{"compound": "Ag3Zn2TaO6", "space_group": "#12", "method": "r2SCAN", "bulk modulus K [GPa]": 134}
{"compound": "LaCu3", "space_group": "#166", "method": "r2SCAN+rVV10", "bulk modulus K [GPa]": 96}
{"compound": "Rb2Zn3Sn2S8", "space_group": "#21", "method": "r2SCAN", "bulk modulus K [GPa]": 42}
{"compound": "Ni3SiO5", "space_group": "#12", "method": "r2SCAN+U", "bulk modulus K [GPa]": 179}